First-principles data

At the r2SCAN+rVV10 with HSE06 band edges level, Ta₂Ni(211) (I4/mcm) on a CaF₂(111) (Fm3̄m) substrate (remark: this method failed a lab check: a barrier's change between two metals on one substrate) shows a Schottky barrier Φn of 2.87 eV and a Schottky barrier Φp of 6.63 eV. At the r2SCAN+rVV10 level, Sb(0001) (R3̄m)/Cr(110) (Im3̄m), coincidence cell 2 shows an interfacial work of separation of 1.81 J m-2, a minimum distance across the interface d_min of 2.68 angstrom and a work function of Sb minus that of Cr of -0.710 eV. At the r2SCAN+rVV10 level, HfMo₂(110) (Fd3̄m)/YScO₃(100) (Pnma) (remark: this method failed a lab check: work of separation) shows an interfacial work of separation of 2.51 J m-2. At the HSE06 with spin-orbit coupling where it matters, averaged at 300 K, over all directions level, TlIn₂GaTe₄ (I222) shows a ⟨mh*⟩ (HSE06) of 0.43 m_0. At the r2SCAN+rVV10 level, Ca₃AsI₃ (I4₁32) shows a mass per unit volume of 4.04 g cm⁻³, a signed distance to the hull of all other phases (positive above) of -20 meV per atom and a cohesive energy of 3.77 eV atom⁻¹. According to DFT (r2SCAN), hexagonal ZnSe has a bulk modulus of 65 GPa. Measurements on ZnSe (F-43m) find a bulk modulus of 64.57 GPa. According to r2SCAN+rVV10, Fm-3m Ca(100) on Fm-3m BaO(100) has a minimum distance across the interface d_min of 2.28 angstrom and an interface dipole Δ of 1.96 eV. At the r2SCAN+rVV10 with HSE06 band edges level, V(110) (Im3̄m) on an AlInAs₂(100) (P4̄m2) [zincblende (110)] substrate (remark: this method failed a lab check: a barrier's change between two metals on one substrate) shows a Schottky barrier Φn of 0.264 eV and a Schottky barrier Φp of 1.13 eV. At the a dielectric-dependent hybrid + spin-orbit coupling level, the BiScO₃/PbZrO₃ heterojunction on a (001) LaInO₃ substrate shows a ΔEv (BiScO₃ relative to PbZrO₃) of -0.229 eV, a theoretical band gap of BiScO₃ of 3.42 eV and a theoretical band gap of PbZrO₃ of 3.54 eV. At the r2SCAN+rVV10 level, Os(0001) on a wolframite-structured InTaO₄(010) substrate (remark: this method failed a lab check: a work of adhesion's change between two substrates) shows an interfacial work of separation of 1.84 J m-2, a work of adhesion (capped at twice the metal surface energy) of 1.84 J m-2 and a wetting angle θ of 120 °. According to r2SCAN+rVV10 with HSE06 band edges, a film of BN(110) (F4̄3m) on Bi₂S₃(100) (Pnma) has a ΔEv (BN relative to Bi₂S₃) of -1.14 eV and a ΔEc (BN relative to Bi₂S₃) of 3.02 eV. According to r2SCAN+rVV10, Sb₂Te(0001) (P3̄m1)/In₆S₇(100) (P2₁/m) has a minimum distance across the interface d_min of 3.13 angstrom and an interface dipole Δ of -0.0763 eV. According to r2SCAN+rVV10 with HSE06 band edges, a film of MgSe(100) (Fm3̄m) on YN(100) (Fm3̄m) has a ΔEv (MgSe relative to YN) of -0.725 eV and a ΔEc (MgSe relative to YN) of 0.747 eV. According to r2SCAN+rVV10 with HSE06 band edges, a film of BeTe(110) (F4̄3m) on SrTiO₃(100) (Pm3̄m), coincidence cell 4 has a ΔEv (BeTe relative to SrTiO₃) of 2.82 eV and a ΔEc (BeTe relative to SrTiO₃) of 1.87 eV. At the DFT (r2SCAN) level, the (21-31) surface of LuNiAl (P-62m) (no spin) shows a surface energy σ of 1.66 J m-2. According to dielectric-dependent PBE0, the a-AlLuO₃/GaN insulator-semiconductor interface (remark: a learned potential made the glass) has a theoretical forbidden gap width of the dielectric of 6.40 eV.